Calculated properties

AuP5O13 in Cc, Au vacancy
functional: the study of a defect (r2SCAN+rVV10, against HSE06's band edges)
defect formation energy (DFE) with EF at the center of the band gap, under defect-favoring growth conditions: -0.85 eV

antifluorite Rb2O, nitrogen-for-oxygen substitution
functional: the study of a defect (r2SCAN, against HSE06's band edges)
defect formation energy (DFE) with EF at the center of the band gap, under defect-favoring growth conditions: 3.03 eV

Ag2S in No. 63, hydrogen interstitial defect
functional: the study of a defect (r2SCAN, against HSE06's band edges)
defect formation energy (DFE) with EF at the center of the band gap, under defect-favoring growth conditions: 1.43 eV

NdAlO3 in No. 63, lithium interstitial defect
functional: the study of a defect (r2SCAN, against HSE06's band edges)
defect formation energy (DFE) with EF at the center of the band gap, under defect-favoring growth conditions: -0.41 eV
Li_i formation energy (EF at midgap, elemental Li reference): -1.23 eV

CuZn10Ga3Al4TaV5N24 in P1, Li on Zn's site
functional: the study of a defect (r2SCAN, against HSE06's band edges, with one trapped carrier's self-interaction removed)
defect formation energy (DFE) with EF at the center of the band gap, under defect-favoring growth conditions: 0.55 eV

HgZn4Te5 in I-4, interstitial H
functional: the study of a defect (r2SCAN, against HSE06's band edges)
defect formation energy (DFE) with EF at the center of the band gap, under defect-favoring growth conditions: 1.89 eV

Ge2TeI2 in No. 166, hydrogen interstitial defect
functional: the study of a defect (r2SCAN+rVV10, against HSE06's band edges)
defect formation energy (DFE) with EF at the center of the band gap, under defect-favoring growth conditions: 1.22 eV

AlSbTe3 in R3m, interstitial H
functional: the study of a defect (r2SCAN+rVV10, against HSE06's band edges)
defect formation energy (DFE) with EF at the center of the band gap, under defect-favoring growth conditions: 0.85 eV

alpha-SnS, hydrogen interstitial defect
functional: the study of a defect (r2SCAN+rVV10, against HSE06's band edges)
defect formation energy (DFE) with EF at the center of the band gap, under defect-favoring growth conditions: 1.49 eV

Ba3SnO4 in No. 31, hydrogen interstitial defect
functional: the study of a defect (r2SCAN, against HSE06's band edges)
defect formation energy (DFE) with EF at the center of the band gap, under defect-favoring growth conditions: 0.19 eV

wurtzite MgTe in No. 186, antimony-for-tellurium substitution
functional: the study of a defect (r2SCAN+rVV10, against HSE06's band edges)
defect formation energy (DFE) with EF at the center of the band gap, under defect-favoring growth conditions: 0.81 eV

AgAuSc2O4 in No. 59, nitrogen-for-oxygen substitution
functional: the study of a defect (r2SCAN, against HSE06's band edges, with one trapped carrier's self-interaction removed)
defect formation energy (DFE) with EF at the center of the band gap, under defect-favoring growth conditions: 4.35 eV

CaPbCdF6 in No. 156, lanthanum-for-calcium substitution
functional: the study of a defect (r2SCAN+rVV10, against HSE06's band edges, with one trapped carrier's self-interaction removed)
defect formation energy (DFE) with EF at the center of the band gap, under defect-favoring growth conditions: -0.57 eV

Sr2Bi2O2S3 in No. 12, germanium-for-bismuth substitution
functional: the study of a defect (r2SCAN, against HSE06's band edges)
defect formation energy (DFE) with EF at the center of the band gap, under defect-favoring growth conditions: 1.34 eV

2H-AlP, hydrogen interstitial defect
functional: the study of a defect (r2SCAN+rVV10, against HSE06's band edges)
defect formation energy (DFE) with EF at the center of the band gap, under defect-favoring growth conditions: 2.15 eV

(COS)(CO2)8 in Cm, N on O's site
functional: the study of a defect (r2SCAN+rVV10, against HSE06's band edges)
defect formation energy (DFE) with EF at the center of the band gap, under defect-favoring growth conditions: 3.00 eV

SrAuO2 in C2/m, interstitial H
functional: the study of a defect (r2SCAN, against HSE06's band edges)
defect formation energy (DFE) with EF at the center of the band gap, under defect-favoring growth conditions: 1.44 eV

IrSiTe3 in No. 148, hydrogen interstitial defect
functional: the study of a defect (r2SCAN+rVV10, against HSE06's band edges)
defect formation energy (DFE) with EF at the center of the band gap, under defect-favoring growth conditions: 1.39 eV

NaInO2 in R-3m, interstitial H
functional: the study of a defect (r2SCAN, against HSE06's band edges)
defect formation energy (DFE) with EF at the center of the band gap, under defect-favoring growth conditions: 0.30 eV

SrAlSi5O2N7 in No. 1, chlorine interstitial defect
functional: the study of a defect (r2SCAN, against HSE06's band edges)
defect formation energy (DFE) with EF at the center of the band gap, under defect-favoring growth conditions: 2.75 eV
Cl_i formation energy (EF at midgap, elemental Cl reference): -0.33 eV

Zn3Te2Se in No. 119, hydrogen interstitial defect
functional: the study of a defect (r2SCAN, against HSE06's band edges)
defect formation energy (DFE) with EF at the center of the band gap, under defect-favoring growth conditions: 1.98 eV

Cu3Be2B3Te8 in P2221, interstitial H
functional: the study of a defect (r2SCAN+rVV10, against HSE06's band edges)
defect formation energy (DFE) with EF at the center of the band gap, under defect-favoring growth conditions: 1.30 eV

MgPdO3 in No. 148, lithium-for-magnesium substitution
functional: the study of a defect (r2SCAN+rVV10, against HSE06's band edges, with one trapped carrier's self-interaction removed)
defect formation energy (DFE) with EF at the center of the band gap, under defect-favoring growth conditions: 0.67 eV

Lu2Ge2O7 in No. 12, copper interstitial defect
functional: the study of a defect (r2SCAN, against HSE06's band edges)
defect formation energy (DFE) with EF at the center of the band gap, under defect-favoring growth conditions: 1.34 eV
Cu_i formation energy (EF at midgap, elemental Cu reference): 1.34 eV

CsMgTaO4 in No. 82, aluminum-for-magnesium substitution
functional: the study of a defect (r2SCAN, against HSE06's band edges, with one trapped carrier's self-interaction removed)
defect formation energy (DFE) with EF at the center of the band gap, under defect-favoring growth conditions: -1.45 eV

B-Ta2O5, fluorine interstitial defect
functional: the study of a defect (r2SCAN, against HSE06's band edges)
defect formation energy (DFE) with EF at the center of the band gap, under defect-favoring growth conditions: 2.70 eV
F_i formation energy (EF at midgap, elemental F reference): -0.18 eV

Cd5Te4Se in P3m1, Sb on Te's site
functional: the study of a defect (r2SCAN+rVV10, against HSE06's band edges, with one trapped carrier's self-interaction removed)
defect formation energy (DFE) with EF at the center of the band gap, under defect-favoring growth conditions: 0.87 eV

YSc3S6 in No. 206, magnesium-for-scandium substitution
functional: the study of a defect (r2SCAN, against HSE06's band edges)
defect formation energy (DFE) with EF at the center of the band gap, under defect-favoring growth conditions: 0.43 eV

Mg3In2Sn3As8 in P-42m, Ge on In's site
functional: the study of a defect (r2SCAN+rVV10, against HSE06's band edges)
defect formation energy (DFE) with EF at the center of the band gap, under defect-favoring growth conditions: -0.86 eV

MgZnGeSeBrCl3 in No. 6, sulfur-for-chlorine substitution
functional: the study of a defect (r2SCAN+rVV10, against HSE06's band edges, with one trapped carrier's self-interaction removed)
defect formation energy (DFE) with EF at the center of the band gap, under defect-favoring growth conditions: 0.70 eV

MgGa4SnTe4I4 in No. 156, hydrogen interstitial defect
functional: the study of a defect (r2SCAN+rVV10, against HSE06's band edges)
defect formation energy (DFE) with EF at the center of the band gap, under defect-favoring growth conditions: 1.17 eV

orpiment (As2S3) in No. 14, germanium-for-arsenic substitution
functional: the study of a defect (r2SCAN+rVV10, against HSE06's band edges)
defect formation energy (DFE) with EF at the center of the band gap, under defect-favoring growth conditions: 0.94 eV